Relaxed structures from a DFT study of these cases:
- an O vacancy with added F near the interface of amorphous HfO2 on amorphous SiO2
- an O vacancy near the interface of amorphous HfO2 on amorphous SiO2

They can include metastable forms and reference structures, such as a clean host or a free molecule. Learned potentials proposed many of the starting structures, and made any amorphous part.

A periodic cell (Hf40O149Si35, charge +1, net moment 1 μB), relaxed in r2SCAN:
224
Lattice="11 0 0 0 11 0 0 0 24.3671" pbc="T T T"
O 6.963 3.698 0.085
Hf 8.015 7.365 0.142
Si 7.939 2.391 0.183
Hf 3.265 10.785 0.196
O 0.732 8.73 0.517
O 1.16 3.263 0.558
O 6.982 1.27 0.94
Hf 4.317 7.647 0.87
O 9.271 2.822 1.052
Hf 10.589 4.642 1.139
O 6.236 8.041 1.246
O 1.592 0.28 1.255
Hf 10.78 10.383 1.328
O 8.715 5.827 1.449
O 9.014 8.724 1.41
Hf 7.242 10.095 1.487
O 3.955 0.913 1.84
O 3.37 9.285 1.869
O 9.004 0.17 1.976
Hf 2.2 2.116 2.051
O 0.655 5.902 2.277
O 4.183 3.406 2.49
O 3.461 6.739 2.456
Hf 5.652 1.978 2.648
O 0.179 1.47 2.934
O 5.806 10.812 2.91
O 7.373 3.038 2.959
O 0.21 9.158 2.978
Hf 9.247 1.913 3.09
O 9.826 4.152 3.217
Hf 7.907 4.992 3.168
Hf 1.651 7.668 3.189
O 7.562 9.213 3.337
O 1.556 3.508 3.395
Hf 9.345 8.33 3.43
Hf 3.71 10.48 3.475
Hf 4.035 5.115 3.625
O 5.997 5.549 3.59
O 2.553 1.04 3.91
Hf 0.415 5.018 4.314
O 8.354 6.699 4.289
O 8.204 0.642 4.379
O 10.948 7.136 4.412
O 2.766 8.783 4.462
O 5.429 1.704 4.611
O 2.225 6.012 4.573
Hf 6.66 10.198 4.847
Hf 1.139 2.02 4.98
O 10.022 2.369 5.17
O 4.663 10.245 5.214
O 3.946 3.922 5.295
O 9.339 9.125 5.343
O 7.641 4.462 5.414
O 6.163 8.249 5.421
O 4.52 6.341 5.54
Hf 6.592 6.297 5.645
O 0.324 0.218 5.737
O 1.333 3.904 5.812
O 10.212 5.318 6.017
Hf 9.239 0.367 6.088
Hf 4.146 8.419 6.088
Hf 9.908 7.342 6.23
Hf 4.531 2.239 6.297
Hf 9.074 3.665 6.523
Hf 2.827 5.211 6.535
O 2.501 1.665 6.595
O 7.34 10.683 6.701
O 8.102 6.84 7.027
O 0.52 8.131 7.135
O 8.441 1.868 7.176
Hf 0.851 10.171 7.31
O 2.795 9.752 7.374
O 4.955 0.62 7.525
O 3.267 7.061 7.466
O 6 2.931 7.564
O 5.141 8.848 7.84
O 9.843 10.407 7.842
O 3.502 3.76 7.921
O 0.115 3.077 8.029
O 1.319 5.589 7.953
O 5.921 5.819 8.039
Hf 6.84 1.009 8.229
Hf 1.943 2.307 8.435
O 8.899 4.322 8.44
Hf 1.742 7.497 8.747
O 0.957 0.545 8.806
Hf 7.876 6.094 8.925
Hf 4.075 10.396 8.923
Hf 5.232 4.047 9.176
Hf 10.909 4.703 9.154
O 9.89 6.588 9.168
Hf 5.005 7.458 9.239
O 3.42 1.344 9.476
O 0.498 9.005 9.623
O 6.156 10.498 9.591
O 8.515 1.172 9.679
O 7.017 7.689 9.732
O 3.262 8.525 9.652
Hf 10.169 10.881 9.823
O 3.956 5.841 9.883
O 6.061 2.243 10.038
O 6.974 4.663 10.155
O 1.508 3.632 10.28
O 1.17 6.296 10.408
Hf 8.07 2.953 10.6
O 9.146 9.315 10.704
O 9.952 3.761 10.847
Hf 10.46 7.685 10.856
O 4.098 3.681 10.967
Hf 7.117 9.393 10.984
O 5.182 8.369 11.235
O 3.944 10.637 11.229
Hf 4.328 1.709 11.334
Hf 2.782 5.182 11.29
O 10.76 0.959 11.375
O 8.93 6.636 11.744
Hf 0.426 2.715 11.78
Si 4.209 9.326 12.138
O 7.377 10.914 12.18
O 2.451 1.925 12.298
O 7.907 2.467 12.456
O 0.425 7.584 12.55
O 5.484 1.601 12.909
O 7.258 8.19 12.92
O 2.913 8.725 12.902
O 3.408 5.904 13.023
Si 7.048 1.217 13.067
Si 8.364 6.991 13.198
O 0.758 3.95 13.325
O 5.212 9.733 13.381
Si 1.909 1.415 13.764
O 1.88 10.838 13.925
O 7.663 5.777 13.999
Si 0.053 7.458 14.102
Si 6.167 8.649 14.099
O 9.449 7.689 14.186
Si 2.259 9.316 14.279
Si 4.275 6.056 14.386
O 5.351 7.29 14.353
O 7.465 0.924 14.601
O 9.499 4.076 14.63
O 4.968 4.603 14.623
Si 0.079 4.46 14.715
O 0.376 6.038 14.785
O 0.938 8.587 14.831
O 2.741 2.136 14.915
Si 8.222 4.866 15.23
O 7.061 9.354 15.244
O 3.334 9.272 15.477
Si 7.661 10.812 15.738
O 7.096 3.88 15.838
O 3.489 6.368 15.787
Si 5.484 3.884 15.991
O 0.598 3.805 16.082
O 4.937 2.377 16.213
O 9.211 10.838 16.238
Si 3.402 1.928 16.387
O 8.744 5.834 16.417
O 3.185 0.434 16.885
O 0.335 1.294 16.903
Si 3.372 9.856 16.982
O 6.814 0.193 17.052
Si 4.228 6.193 17.238
Si 0.921 2.785 17.287
O 4.856 4.693 17.257
O 2.53 2.803 17.428
O 5.55 7.111 17.432
Si 10.002 0.538 17.477
O 4.806 9.605 17.613
Si 8.914 5.744 18.018
O 2.335 9.107 17.958
Si 6.158 10.239 18.159
O 9.152 1.685 18.268
O 3.183 6.599 18.397
O 8.856 4.215 18.491
O 10.256 6.507 18.473
O 7.064 8.947 18.532
O 10.327 10.434 18.612
O 0.259 3.209 18.697
Si 6.49 7.438 18.712
O 7.712 6.439 18.783
Si 9.694 2.991 19.078
Si 2.572 7.953 19.08
O 5.891 0.123 19.469
O 1.182 7.618 19.75
Si 10.655 7.192 19.881
O 5.752 7.194 20.121
Si 9.816 10.129 20.125
O 3.54 8.493 20.28
O 9.808 8.523 20.272
O 8.338 10.706 20.428
Si 6.923 0.443 20.659
O 9.531 2.871 20.686
O 7.087 2.037 20.764
O 10.468 6.116 21.087
Si 4.594 7.612 21.151
O 10.821 10.876 21.163
Si 8.207 2.829 21.617
O 3.801 6.318 21.709
O 7.666 4.303 21.983
O 6.235 10.934 22.02
O 5.327 8.467 22.341
Si 0.357 0.345 22.606
O 0.917 1.885 22.569
Si 10.635 6.57 22.638
O 0.986 7.526 22.586
O 5.101 4.264 22.689
O 2.503 4.14 22.773
Si 3.774 5.179 22.878
O 1.667 10.308 22.927
O 8.425 2.037 23.032
Si 6.085 9.72 23.04
O 9.376 7.422 23.123
Si 6.596 4.643 23.162
Si 1.904 2.811 23.485
Si 1.538 8.701 23.511
O 6.719 6.17 23.594
O 10.774 5.342 23.692
O 10.38 0.053 23.832
O 3.13 8.658 23.834
O 7.478 9.354 23.785
O 3.046 1.803 24.056
O 3.845 5.966 24.282
O 5.229 10.251 24.333

A periodic cell (Hf40O149Si35, charge +2), relaxed in r2SCAN:
224
Lattice="11 0 0 0 11 0 0 0 24.3671" pbc="T T T"
O 6.949 3.7 0.138
Hf 7.985 7.377 0.104
Si 7.913 2.382 0.195
Hf 3.222 10.783 0.192
O 0.677 8.704 0.453
O 1.118 3.273 0.561
Hf 4.29 7.652 0.851
O 6.961 1.26 0.96
O 9.262 2.816 1.033
Hf 10.575 4.674 1.113
O 6.208 8.066 1.23
O 1.538 0.273 1.259
Hf 10.744 10.336 1.264
O 8.7 5.836 1.409
O 8.986 8.724 1.387
Hf 7.226 10.095 1.474
O 3.933 0.902 1.827
O 3.322 9.274 1.87
O 9.014 0.174 1.965
Hf 2.185 2.123 2.032
O 0.642 5.922 2.267
O 4.191 3.398 2.47
O 3.454 6.743 2.457
Hf 5.647 1.973 2.632
O 0.2 9.14 2.942
O 5.781 10.803 2.9
O 0.198 1.564 2.962
O 7.37 3.035 2.952
Hf 9.251 1.93 3.062
Hf 7.886 4.997 3.113
O 9.818 4.174 3.191
Hf 1.654 7.676 3.187
O 7.561 9.233 3.329
O 1.615 3.56 3.389
Hf 9.335 8.33 3.416
Hf 3.692 10.481 3.467
Hf 4.014 5.102 3.601
O 5.978 5.543 3.558
O 2.563 1.059 3.9
O 8.329 6.695 4.247
Hf 0.405 5.03 4.301
O 8.204 0.659 4.359
O 10.939 7.14 4.41
O 2.747 8.799 4.482
O 5.466 1.695 4.61
O 2.217 6.021 4.582
Hf 6.649 10.225 4.829
Hf 1.139 2.056 4.942
O 10.005 2.41 5.177
O 4.649 10.268 5.218
O 3.954 3.92 5.296
O 9.337 9.119 5.328
O 7.6 4.465 5.401
O 6.163 8.274 5.408
O 4.522 6.352 5.518
Hf 6.593 6.313 5.602
O 0.309 0.249 5.651
O 1.325 3.907 5.82
O 10.195 5.319 6
Hf 9.234 0.409 6.057
Hf 4.162 8.433 6.083
Hf 9.919 7.356 6.227
Hf 4.557 2.24 6.272
Hf 9.031 3.699 6.502
Hf 2.838 5.224 6.516
O 2.519 1.643 6.57
O 7.336 10.72 6.687
O 8.104 6.84 7.005
O 0.544 8.169 7.092
O 8.467 1.884 7.196
Hf 0.894 10.203 7.193
O 2.808 9.717 7.409
O 3.327 7.057 7.48
O 4.94 0.652 7.573
O 6.023 2.935 7.56
O 5.163 8.88 7.834
O 9.875 10.395 7.781
O 3.51 3.764 7.929
O 1.313 5.644 7.897
O 5.952 5.828 8.036
Hf 6.856 1.01 8.232
O 0.198 3.088 8.155
Hf 2.001 2.288 8.398
O 8.957 4.338 8.452
O 0.985 0.526 8.71
Hf 1.779 7.567 8.688
Hf 7.894 6.097 8.904
Hf 4.099 10.416 8.964
O 9.915 6.637 9.111
Hf 5.258 4.053 9.169
Hf 10.973 4.762 9.16
Hf 5.047 7.495 9.228
O 3.388 1.354 9.563
O 0.511 9.041 9.606
O 6.202 10.48 9.585
O 8.542 1.169 9.678
O 3.3 8.543 9.676
Hf 10.205 10.854 9.718
O 4.042 5.85 9.844
O 7.039 7.686 9.753
O 6.065 2.248 10.061
O 7 4.66 10.14
O 1.226 6.337 10.322
O 1.543 3.732 10.413
Hf 8.082 2.951 10.582
O 9.172 9.344 10.695
Hf 10.471 7.709 10.792
O 9.967 3.805 10.918
O 4.115 3.728 11.002
Hf 7.136 9.39 10.999
O 10.915 1.008 11.219
Hf 2.865 5.29 11.251
O 5.195 8.39 11.305
O 4.082 10.693 11.272
Hf 4.315 1.763 11.407
Hf 0.411 2.714 11.739
O 8.962 6.606 11.676
Si 4.261 9.392 12.221
O 7.369 10.888 12.222
O 7.957 2.433 12.434
O 0.528 7.505 12.428
O 2.434 1.927 12.465
O 5.518 1.639 12.944
O 2.84 9.033 12.915
O 3.473 5.996 13.021
O 7.36 8.126 12.973
Si 7.074 1.216 13.084
Si 8.43 6.873 13.161
O 5.27 9.681 13.487
Si 1.872 1.531 13.946
O 0.637 2.778 13.892
O 7.712 5.643 13.934
Si 0.211 7.159 13.949
O 1.361 10.994 13.991
O 0.536 5.533 14.225
O 9.617 7.367 14.16
Si 6.287 8.623 14.158
Si 2.038 9.493 14.264
Si 4.306 6.092 14.421
O 5.454 7.272 14.48
O 7.505 0.947 14.618
O 9.467 3.856 14.626
O 4.925 4.601 14.667
Si 0.041 4.097 14.834
O 1.025 8.316 14.754
O 2.817 1.937 15.129
Si 8.249 4.777 15.205
O 7.248 9.358 15.238
O 3.087 9.715 15.448
Si 7.834 10.829 15.724
O 3.437 6.412 15.774
O 7.082 3.909 15.889
Si 5.473 3.922 16.048
O 9.414 10.952 16.124
O 0.517 3.918 16.335
O 8.943 5.702 16.333
O 4.974 2.413 16.363
Si 3.458 1.945 16.629
O 0.458 1.364 17.008
Si 3.428 9.983 16.994
O 7.131 0.165 17.129
O 4.995 9.764 17.16
O 3.228 0.54 17.34
O 4.852 4.781 17.277
Si 4.066 6.2 17.274
Si 10.073 0.607 17.468
Si 0.972 2.85 17.484
O 2.577 2.966 17.521
O 5.221 7.266 17.626
O 2.548 9.046 17.942
Si 8.91 5.76 17.954
Si 6.217 10.246 18.069
O 9.218 1.776 18.221
O 2.924 6.447 18.392
O 7.522 6.363 18.417
O 10.139 6.664 18.451
O 8.931 4.295 18.59
O 6.969 8.91 18.59
O 10.292 10.463 18.586
Si 6.386 7.409 18.735
O 0.307 3.213 18.9
Si 2.557 7.891 19.077
Si 9.706 3.022 19.151
O 5.816 0.131 19.353
O 1.107 7.799 19.709
Si 10.598 7.294 19.866
Si 9.751 10.188 20.099
O 5.869 7.077 20.227
O 3.61 8.348 20.234
O 9.717 8.588 20.292
O 8.272 10.782 20.342
Si 6.817 0.44 20.582
O 9.437 2.818 20.727
O 6.956 2.032 20.767
O 10.45 6.166 21.03
O 10.761 10.93 21.129
Si 4.637 7.511 21.175
Si 8.095 2.791 21.628
O 3.805 6.238 21.71
O 6.141 10.843 21.913
O 7.594 4.275 22.008
O 5.292 8.396 22.387
O 0.974 7.528 22.53
Si 0.313 0.355 22.578
O 0.873 1.892 22.564
Si 10.619 6.578 22.597
O 2.455 4.13 22.773
O 5.054 4.205 22.779
Si 3.736 5.141 22.91
O 1.625 10.314 22.891
O 8.32 1.992 23.036
Si 6.038 9.7 23.014
O 9.35 7.415 23.093
Si 6.551 4.622 23.208
Si 1.85 2.81 23.488
Si 1.509 8.704 23.463
O 6.67 6.156 23.616
O 10.767 5.351 23.653
O 10.332 0.048 23.794
O 3.092 8.672 23.825
O 7.443 9.369 23.76
O 2.989 1.809 24.08
O 3.784 5.967 24.292
O 5.186 10.268 24.293

A periodic cell (Hf40O149Si35, charge +2), relaxed in HSE06:
224
Lattice="11 0 0 0 11 0 0 0 24.3671" pbc="T T T"
O 6.93 3.675 0.096
Hf 8.002 7.346 0.141
Si 7.926 2.387 0.179
Hf 3.241 10.763 0.185
O 1.139 3.242 0.55
O 0.728 8.692 0.466
O 6.986 1.255 0.943
Hf 4.323 7.639 0.852
O 9.259 2.817 1.045
Hf 10.584 4.634 1.108
O 1.556 0.257 1.238
Hf 10.761 10.321 1.241
O 6.237 8.042 1.26
O 8.723 5.809 1.446
O 9.01 8.711 1.4
Hf 7.241 10.074 1.482
O 3.94 0.89 1.832
O 3.336 9.257 1.854
O 9.031 0.153 1.954
Hf 2.183 2.087 2.034
O 0.674 5.875 2.256
O 3.487 6.723 2.45
O 4.222 3.398 2.488
Hf 5.656 1.96 2.62
O 0.224 9.137 2.926
O 5.795 10.787 2.89
O 0.199 1.5 2.967
O 7.38 3.021 2.957
Hf 9.256 1.893 3.066
Hf 1.665 7.652 3.146
O 9.844 4.13 3.198
Hf 7.928 4.964 3.16
O 7.585 9.231 3.342
O 1.602 3.495 3.392
Hf 9.367 8.348 3.42
Hf 3.701 10.456 3.455
Hf 4.061 5.1 3.613
O 6.028 5.549 3.588
O 2.554 1.012 3.897
Hf 0.445 4.999 4.265
O 8.373 6.709 4.277
O 8.219 0.637 4.372
O 10.972 7.127 4.368
O 2.773 8.749 4.438
O 5.452 1.658 4.592
O 2.25 5.986 4.564
Hf 6.647 10.219 4.824
Hf 1.135 1.992 4.952
O 10.021 2.344 5.176
O 4.646 10.219 5.2
O 3.961 3.909 5.295
O 9.391 9.12 5.34
O 7.668 4.467 5.4
O 6.165 8.258 5.4
O 4.559 6.317 5.542
Hf 6.631 6.319 5.59
O 0.332 0.214 5.793
O 1.331 3.871 5.809
O 10.237 5.298 5.949
Hf 4.139 8.376 6.04
Hf 9.249 0.374 6.083
Hf 9.925 7.311 6.175
Hf 4.549 2.216 6.255
Hf 9.101 3.671 6.504
Hf 2.81 5.179 6.51
O 2.524 1.652 6.573
O 7.35 10.698 6.675
O 8.139 6.82 7.027
O 8.481 1.871 7.213
O 0.492 8.09 7.154
O 3.22 7.035 7.412
O 2.765 9.72 7.369
Hf 0.805 10.129 7.359
O 4.973 0.621 7.526
O 6.02 2.921 7.517
O 5.129 8.8 7.811
O 3.521 3.74 7.921
O 9.819 10.442 7.89
O 1.312 5.537 7.99
O 0.139 3.061 8.095
O 5.964 5.819 8.083
Hf 6.875 0.999 8.208
Hf 1.943 2.306 8.37
O 8.996 4.386 8.392
Hf 1.746 7.454 8.738
O 0.964 0.549 8.827
Hf 4.079 10.318 8.838
Hf 7.936 6.081 8.922
Hf 5.287 4.066 9.093
Hf 10.925 4.673 9.24
Hf 5.056 7.443 9.248
O 9.921 6.564 9.273
O 3.398 1.289 9.456
O 6.181 10.453 9.525
O 3.297 8.47 9.639
O 0.5 9.009 9.603
O 7.064 7.696 9.741
O 8.511 1.178 9.797
O 4.029 5.815 9.864
Hf 10.194 10.927 9.862
O 6.083 2.197 9.96
O 7.066 4.576 10.128
O 1.537 3.623 10.346
O 1.23 6.279 10.43
Hf 8.006 2.889 10.8
O 9.158 9.394 10.798
O 4.175 3.627 10.877
O 9.943 3.589 10.948
Hf 10.476 7.73 10.883
Hf 7.121 9.403 10.959
Hf 4.425 1.652 11.077
O 5.236 8.351 11.244
O 3.98 10.59 11.205
Hf 2.846 5.148 11.251
O 10.823 0.893 11.491
Hf 0.561 2.624 11.847
O 8.956 6.695 11.791
O 6.857 0.037 12.101
Si 4.233 9.285 12.13
O 2.616 1.968 12.302
O 0.477 7.598 12.528
O 7.22 2.508 12.572
O 2.951 8.649 12.888
O 3.459 5.774 13.019
O 7.307 8.262 12.969
Si 6.586 1.156 13.211
O 4.869 1.379 13.232
Si 8.422 7.059 13.249
O 5.162 9.654 13.45
O 0.695 3.716 13.464
Si 3.208 1.34 13.678
O 2.484 10.931 13.91
O 7.716 5.844 14.04
Si 0.137 7.507 14.084
Si 6.157 8.586 14.135
O 9.534 7.747 14.208
O 5.383 7.197 14.315
Si 2.419 9.345 14.276
Si 4.301 5.971 14.394
O 7.16 0.828 14.652
O 9.502 4.127 14.727
O 4.993 4.532 14.699
O 0.449 6.039 14.694
O 0.991 8.734 14.719
Si 0.094 4.458 14.778
O 2.958 2.245 14.956
Si 8.239 4.95 15.299
O 7.011 9.287 15.316
O 3.362 9.161 15.57
O 3.506 6.337 15.769
Si 7.559 10.761 15.803
O 7.122 3.977 15.943
Si 5.519 3.916 16.117
O 0.626 3.888 16.176
O 9.125 10.936 16.186
O 5.025 2.4 16.415
O 8.754 5.953 16.447
Si 3.474 1.961 16.483
O 3.241 0.425 16.815
O 0.283 1.332 16.881
Si 3.355 9.852 17.031
O 6.764 0.13 17.137
Si 4.209 6.234 17.242
Si 0.911 2.786 17.319
O 4.826 4.734 17.332
Si 9.938 0.596 17.447
O 5.549 7.127 17.433
O 2.518 2.763 17.485
O 4.745 9.587 17.741
Si 8.926 5.809 18.042
O 2.272 9.189 18.014
O 9.112 1.743 18.253
Si 6.105 10.211 18.268
O 3.143 6.683 18.356
O 8.92 4.271 18.465
O 10.248 6.6 18.477
O 7.011 8.929 18.645
O 10.232 10.464 18.56
O 0.266 3.171 18.744
Si 6.458 7.409 18.748
O 7.695 6.432 18.818
Si 9.687 3.021 19.083
Si 2.544 8.005 19.101
O 5.85 0.138 19.541
O 1.173 7.647 19.787
Si 10.641 7.247 19.898
O 5.689 7.11 20.123
Si 9.791 10.176 20.098
O 3.53 8.501 20.3
O 9.8 8.578 20.282
O 8.326 10.758 20.442
Si 6.905 0.471 20.703
O 9.487 2.907 20.682
O 7.046 2.064 20.797
O 10.427 6.144 21.069
O 10.838 10.918 21.095
Si 4.566 7.593 21.159
Si 8.18 2.855 21.627
O 3.761 6.318 21.731
O 7.645 4.322 22.013
O 6.244 10.943 22.066
O 5.335 8.455 22.32
Si 0.366 0.335 22.555
O 0.928 1.869 22.553
Si 10.617 6.562 22.623
O 0.973 7.505 22.557
O 5.078 4.262 22.695
O 2.491 4.125 22.782
Si 3.751 5.172 22.887
O 1.664 10.286 22.89
O 8.416 2.052 23.032
Si 6.074 9.703 23.043
O 9.363 7.404 23.131
Si 6.564 4.635 23.185
Si 1.893 2.795 23.482
Si 1.54 8.679 23.464
O 6.679 6.153 23.642
O 10.766 5.329 23.666
O 10.376 0.02 23.762
O 3.123 8.645 23.814
O 7.462 9.332 23.793
O 3.023 1.791 24.079
O 3.825 5.956 24.289
O 5.204 10.212 24.331

A periodic cell (Hf40O149Si35, charge +1, net moment 1 μB), relaxed in HSE06:
224
Lattice="11 0 0 0 11 0 0 0 24.3671" pbc="T T T"
O 6.954 3.69 0.082
Hf 8.007 7.364 0.133
Si 7.933 2.392 0.182
Hf 3.258 10.783 0.203
O 0.713 8.727 0.477
O 1.142 3.265 0.554
O 6.986 1.272 0.947
Hf 4.311 7.646 0.865
O 9.263 2.829 1.046
Hf 10.581 4.656 1.131
O 6.228 8.047 1.231
O 1.578 0.269 1.26
Hf 10.773 10.359 1.29
O 9.002 8.726 1.402
O 8.714 5.832 1.453
Hf 7.244 10.096 1.484
O 3.948 0.915 1.845
O 3.379 9.291 1.862
O 9.018 0.169 1.963
Hf 2.186 2.11 2.048
O 0.657 5.899 2.277
O 4.199 3.415 2.498
O 3.461 6.74 2.454
Hf 5.65 1.981 2.651
O 0.188 1.499 2.946
O 0.211 9.138 2.946
O 5.806 10.815 2.906
O 7.377 3.037 2.96
Hf 9.252 1.913 3.077
O 9.83 4.153 3.206
Hf 7.91 4.988 3.173
Hf 1.657 7.661 3.197
O 7.565 9.223 3.332
O 1.573 3.514 3.394
Hf 9.347 8.337 3.425
Hf 3.707 10.483 3.473
Hf 4.042 5.118 3.63
O 6.005 5.558 3.594
O 2.551 1.042 3.907
Hf 0.423 5.017 4.3
O 8.356 6.709 4.283
O 8.215 0.643 4.37
O 10.953 7.138 4.402
O 2.768 8.788 4.456
O 5.424 1.7 4.611
O 2.23 6.013 4.574
Hf 6.661 10.208 4.84
Hf 1.14 2.026 4.974
O 10.021 2.376 5.17
O 4.664 10.24 5.205
O 3.955 3.932 5.304
O 9.353 9.121 5.333
O 7.648 4.476 5.401
O 6.165 8.261 5.424
O 4.528 6.349 5.539
Hf 6.601 6.314 5.632
O 0.323 0.232 5.737
O 1.335 3.909 5.805
O 10.217 5.319 5.994
Hf 9.239 0.386 6.087
Hf 4.149 8.424 6.09
Hf 9.913 7.34 6.215
Hf 4.53 2.241 6.298
Hf 9.077 3.678 6.512
Hf 2.827 5.21 6.536
O 2.504 1.671 6.596
O 7.347 10.703 6.689
O 8.115 6.834 7.023
O 0.514 8.136 7.132
O 8.442 1.884 7.174
Hf 0.849 10.175 7.3
O 2.789 9.736 7.384
O 4.955 0.624 7.529
O 3.274 7.056 7.465
O 5.998 2.928 7.566
O 5.139 8.848 7.84
O 9.852 10.421 7.834
O 3.506 3.758 7.924
O 1.32 5.603 7.953
O 0.143 3.084 8.053
O 5.932 5.82 8.052
Hf 6.841 1.014 8.23
Hf 1.956 2.304 8.44
O 8.93 4.343 8.422
Hf 1.748 7.511 8.738
O 0.965 0.542 8.797
Hf 7.886 6.091 8.922
Hf 4.082 10.392 8.925
Hf 5.244 4.047 9.179
Hf 10.924 4.71 9.167
O 9.894 6.585 9.198
Hf 5.015 7.458 9.239
O 3.423 1.337 9.49
O 0.501 9.008 9.62
O 6.161 10.495 9.585
O 8.516 1.168 9.673
O 7.021 7.684 9.733
O 3.275 8.522 9.654
Hf 10.179 10.882 9.816
O 3.986 5.835 9.888
O 6.068 2.244 10.038
O 6.998 4.649 10.143
O 1.516 3.649 10.307
O 1.191 6.312 10.406
Hf 8.077 2.937 10.608
O 9.155 9.319 10.699
O 9.956 3.75 10.843
Hf 10.47 7.693 10.865
O 4.106 3.679 10.966
Hf 7.125 9.39 10.979
O 5.191 8.375 11.238
O 3.959 10.637 11.235
Hf 4.33 1.709 11.344
Hf 2.801 5.19 11.286
O 10.772 0.964 11.359
Hf 0.428 2.715 11.792
O 8.948 6.644 11.76
Si 4.221 9.329 12.144
O 7.382 10.905 12.178
O 2.457 1.922 12.32
O 7.923 2.45 12.46
O 0.431 7.584 12.56
O 5.5 1.598 12.904
O 7.268 8.185 12.92
O 2.923 8.741 12.912
O 3.42 5.905 13.024
Si 7.059 1.205 13.066
Si 8.377 6.993 13.208
O 0.735 3.922 13.354
O 5.224 9.727 13.385
Si 1.89 1.397 13.768
O 1.79 10.821 13.887
O 7.676 5.78 14.005
Si 0.057 7.449 14.109
Si 6.181 8.645 14.096
O 9.457 7.692 14.195
Si 2.241 9.327 14.275
Si 4.283 6.061 14.388
O 5.363 7.29 14.354
O 7.474 0.911 14.597
O 4.961 4.605 14.627
O 9.486 4.069 14.663
Si 0.064 4.45 14.734
O 0.364 6.025 14.783
O 0.954 8.559 14.846
O 2.727 2.056 14.945
Si 8.213 4.871 15.245
O 7.082 9.345 15.235
O 3.31 9.352 15.472
Si 7.68 10.801 15.731
O 7.081 3.891 15.845
O 3.504 6.383 15.788
Si 5.473 3.883 15.992
O 0.59 3.81 16.102
O 4.926 2.379 16.21
O 9.228 10.844 16.227
Si 3.399 1.919 16.416
O 8.724 5.842 16.431
O 0.342 1.301 16.907
O 6.836 0.168 17.047
O 3.205 0.45 16.987
Si 3.377 9.869 16.996
Si 4.226 6.185 17.241
Si 0.921 2.789 17.299
O 4.84 4.684 17.256
O 2.528 2.82 17.43
Si 10.009 0.545 17.471
O 5.551 7.088 17.456
O 4.824 9.584 17.578
Si 8.91 5.744 18.027
O 2.353 9.096 17.961
Si 6.166 10.218 18.145
O 9.16 1.689 18.26
O 3.177 6.586 18.394
O 8.868 4.214 18.488
O 10.246 6.515 18.474
O 7.058 8.927 18.54
O 10.332 10.441 18.602
O 0.261 3.2 18.712
Si 6.49 7.421 18.73
O 7.71 6.423 18.806
Si 9.694 2.988 19.079
Si 2.576 7.939 19.078
O 5.897 0.112 19.446
O 1.184 7.608 19.738
Si 10.656 7.197 19.877
O 5.757 7.184 20.139
Si 9.825 10.137 20.114
O 3.542 8.473 20.279
O 9.824 8.534 20.265
O 8.346 10.707 20.412
Si 6.923 0.426 20.64
O 9.511 2.864 20.683
O 7.076 2.017 20.765
O 10.462 6.126 21.082
O 10.83 10.887 21.146
Si 4.592 7.597 21.156
Si 8.19 2.816 21.614
O 3.799 6.303 21.707
O 7.647 4.286 21.977
O 6.233 10.897 21.988
O 5.313 8.449 22.352
Si 0.369 0.349 22.587
O 0.931 1.885 22.557
Si 10.631 6.583 22.631
O 0.98 7.537 22.562
O 5.094 4.256 22.694
O 2.503 4.135 22.78
Si 3.771 5.173 22.88
O 1.674 10.311 22.911
O 8.412 2.035 23.032
Si 6.074 9.711 23.032
O 9.369 7.426 23.117
Si 6.588 4.632 23.161
Si 1.896 2.812 23.491
Si 1.536 8.707 23.485
O 6.724 6.154 23.594
O 10.776 5.364 23.69
O 10.39 0.058 23.805
O 3.118 8.66 23.838
O 7.464 9.351 23.783
O 3.026 1.809 24.086
O 3.844 5.967 24.276
O 5.218 10.265 24.307
